First-principles data

- LiB4Ge (space group Pmmm, #47): DFT-PBE mean density of states in a window of roughly ±0.4 eV centred on EF 0.261 states/eV per atom
- TaSn2S5Se (space group P3m1, #156), bromine replacing sulfur (Br_S) (site 4 of 5), 1 out of 20: DFT-PBE mean density of states in a window of roughly ±0.4 eV centred on EF 0.205 states/eV per atom
- ordered Cd0.5Zn0.5O (space group Cm, #8): DFT (LDA) (remark: doubtful: it includes the strain energy of another functional's geometry) ΔEf -1.45 eV per atom
- ScGa3O6 (space group R3, #146): DFT-PBEsol orientationally averaged effective hole mass (harmonic average) 1.885 m0, Voigt–Reuss–Hill shear modulus 84.67 GPa, Young's modulus (Voigt–Reuss–Hill average) 223.2 GPa, ω_max(Γ) of the simulation cell 657.5 1/cm, alloy formation enthalpy from the R-3c parent compounds Sc2O3 and Ga2O3 24.19 meV per atom, Poisson's ratio (Voigt–Reuss–Hill average) 0.318